Calculated properties

MS1 gives LiGeF3 (R3m) a volume of 14.1 Å³ per atom.

HSE06 gives Zn2In3 (P-3m1) a density of states within about 0.2 eV of the Fermi level of 0.385 states/eV per atom.